First-principles data

* pristine amorphous InGaZnO4 surface, etch step (*F)2(*O)2(*OH)Zn → the surface without it + ZnF2(g) (ZnF2 leaving; once the site has reacted with 2 HF), surface area of 1.16 nm² per cell: RPBE//r2SCAN+rVV10 (remark: not checked against measurements; one patch of a glass that a learned potential made; other bonds change too; the products lie above the transition state; the saddle covers only part of the step) reaction barrier 1.22 eV, overall barrier including desorption (largest rise from any state to a later one) 1.42 eV